Compound	Case	Method	Remark	Result
Ta(NH3)Br(ads) → Ta(NH3)(ads) + Br(ads) on ε-TaN(10-11) (N termination)	-	optB88-vdW//rev-vdW-DF2	this method puts whole depositions too far uphill	reaction energy at infinite separation of the adsorbed species 0.06 eV
the reaction RuO(dmbd)* → Ru(dmbd)* + O* on Ru(10-15)	dmbd: 2,3-dimethylbutadiene	rev-vdW-DF2	this method puts whole depositions too far uphill	reaction energy at infinite separation of the adsorbed species -0.42 eV
dissociation step *Rh(CH2CHCH2)(CH2CHCH) → *Rh(CH2CHCH2) + *CH2CHCH on the (211) facet of Rh	-	RPBE//rev-vdW-DF2	this method puts whole depositions too far uphill	reaction energy at infinite separation of the adsorbed species -0.07 eV
amorphous Si3N4 with 4.3 NH2 and 4.3 NH per nm²	reaction N-H* + MoCl5 → N-MoCl4* + HCl at a full inhibitor layer of 2,2,6,6-tetramethyl-3,5-heptanedione (enol) (bound by Hthd + NH2* → C11H19O2* + NH3; 1.7 per nm²), less one molecule per cell,, 1.16 nm² cell	rev-vdW-DF2//r²SCAN+rVV10	not checked against measurements; its edge-sharing tetrahedra may be unusually reactive; one patch of a glass that a learned potential made; the reference layer relaxed to a lower form; the slab has a lower form	E(adsorbed products) − E(separated reactants) -1.09 eV; overall energy change of reaction from isolated reactants to isolated products -0.15 eV
bare W(110)	reaction HfCpCl3 → Hf(C5H5)Cl2* + Cl* (HfCpCl3 = trichloro(cyclopentadienyl)hafnium) at a full inhibitor layer of butanethiol (bound by BuSH → C4H9* + S* + ½ H2; 2.7 per nm²), 1.48 nm² cell	rev-vdW-DF2//r²SCAN+rVV10	not checked against measurements; the inhibitors move aside, over an unknown barrier	E(adsorbed products) − E(separated reactants) 0.25 eV
the reaction Al(C2H5)2(acac)* → Al(C2H5)(acac)* + C2H5* on Al-terminated RuAl(100)	acac: acetylacetonate	rev-vdW-DF2	this method puts whole depositions too far uphill	reaction energy at infinite separation of the adsorbed species -0.11 eV
Langmuir–Hinshelwood step N(CH3)2* + HCOOH* → HN(CH3)2* + HCOO* on Mo(321)	-	rev-vdW-DF2	not checked against measurements	reaction energy at infinite separation of the adsorbed species -0.20 eV
MoCl* + H* → Mo* + HCl* on Mo5Si3 (110), Si-terminated surface	-	optB88-vdW//rev-vdW-DF2	this method puts whole depositions too far uphill	reaction energy at infinite separation of the adsorbed species 2.52 eV
the reaction CHCHCH* → C2H2* + CH* on Al-terminated θ-CuAl2(001)	-	optB88-vdW//rev-vdW-DF2	not checked against measurements	reaction energy at infinite separation of the adsorbed species 0.07 eV
reaction TiCpCl3* + SiCl3* → TiCpCl2* + SiCl4* on Si-terminated TiSi(210) (axes b < c < a)	-	rev-vdW-DF2	this method puts whole depositions too far uphill	reaction energy at infinite separation of the adsorbed species 1.23 eV
reaction cyclo[C(CH3)(O)CHCHCHCH]* → (MeCp)* + O* on Ir(211)	-	optB88-vdW//rev-vdW-DF2	not checked against measurements	reaction energy at infinite separation of the adsorbed species -0.88 eV
reaction star-C4* → CCC* + C* on Si-terminated MnP-type RhSi(011) (axes b < a < c)	star-C4: three bare carbon atoms around a fourth	optB88-vdW//rev-vdW-DF2	not checked against measurements	reaction energy at infinite separation of the adsorbed species -0.40 eV
the reaction AlH(CH3)Cl* → AlH(CH3)* + Cl* on Al/Ni-terminated NiAl(110)	-	r²SCAN+rVV10//rev-vdW-DF2	this method puts whole depositions too far uphill	reaction energy at infinite separation of the adsorbed species 0.35 eV
Si(100)-(2×1), with one H on each dimer atom	reaction [C4H9O3P]H* + HfCl4 → [C4H9O3P]HfCl3* + HCl at a full inhibitor layer of butylphosphonic acid (bound by BuPO3H2 + H* → PC4H10O3* + H2; 5.1 per nm²), less one molecule per cell,, 1.18 nm² cell	r²SCAN+rVV10	not checked against measurements	overall energy change of reaction from isolated reactants to isolated products 0.37 eV
elementary step SiBr2N(CH3)2* + * → SiBrN(CH3)2* + Br* on C54-TiSi2(111) with Si termination	-	optB88-vdW//rev-vdW-DF2	not checked against measurements	reaction energy at infinite separation of the adsorbed species 0.23 eV
hydroxylated monoclinic HfO2(-111), with 2.3 terminal OH and 2.3 bridging OH per nm²	reaction O-H* + Ir(acac)3 → O-Ir(acac)2* + Hacac (first ligand exchange), 1.31 nm² cell	r²SCAN+rVV10	not checked against measurements; a structure isn't fully relaxed	reaction energy after desorption of the gaseous product, relative to the separated reactants 0.86 eV; E(separated products, best site found) − E(separated reactants) -1.08 eV; energy of reaction from isolated reactants to adsorbed products, before any product desorbs -1.13 eV
Si0.5Ge0.5(100)-2×1 with one H saturating the dangling bond of each dimer atom	etch step (*Si)GeH3 → *SiH + GeH2(g) (GeH2 leaving; once the site has reacted with 2 H2), at the Ge that starts bonded to H at 1.53, H at 1.53, H at 1.54 and Si at 2.39 Å, whose 1.53 Å bond breaks, whose 2.39 Å bond breaks, 1.22 nm² cell	HSE06-D3(BJ)//r²SCAN+rVV10	r2SCAN+rVV10 missed its lab check on desorption; may include the relief of strain in an etched pit; one random arrangement of the alloy	reaction energy for infinitely separated products 2.17 eV
reaction Ni(cyclo[CCHCHCHCH])(NO)* → Ni(NO)* + cyclo[CCHCHCHCH]* on Ni/Si-terminated NiSi(111)	-	RPBE//rev-vdW-DF2	this method puts whole depositions too far uphill	reaction energy at infinite separation of the adsorbed species -0.55 eV
cleavage of hydrogen from surface-bound CH3CH2CH2CH2, with CH3CH2CH2CH and H both staying adsorbed, on Al3Ti(110) terminated by aluminum	-	rev-vdW-DF2	not checked against measurements	reaction energy at infinite separation of the adsorbed species 0.23 eV
HCHO* dissociation to HCO* and H* on Mo/Si-terminated t-MoSi2(110)	-	r²SCAN+rVV10//rev-vdW-DF2	not checked against measurements	reaction energy at infinite separation of the adsorbed species 0.11 eV
decomposition of adsorbed Mo(NH2)Cl to adsorbed MoCl and NH2 over the Mo/N-terminated (001) surface of β-Mo2N	-	rev-vdW-DF2	this method puts whole depositions too far uphill; the program warned about an electronic state	reaction energy at infinite separation of the adsorbed species 0.68 eV
clean Co(0001) surface	reaction Ti(NMe2)4 → C8H23N4Ti* + H* (by C-H scission; Ti(NMe2)4 = tetrakis(dimethylamido)titanium), 0.84 nm² cell	RPBE//r²SCAN+rVV10	not checked against measurements	E(adsorbed products) − E(separated reactants) 1.43 eV
CH2NC_ad → CHNC_ad + H_ad on IrSi (011) (Si-terminated, axes b < a < c)	-	r²SCAN+rVV10//rev-vdW-DF2	not checked against measurements	reaction energy at infinite separation of the adsorbed species 0.46 eV
clean TiN(100)	reaction HfCp2Me2 → C12H15Hf* + H* (by C-H scission, with the H going to the surface's N; HfCp2Me2 = bis(cyclopentadienyl)dimethylhafnium), 1.16 nm² cell	rev-vdW-DF2//r²SCAN+rVV10	not checked against measurements	E(adsorbed products) − E(separated reactants) 0.03 eV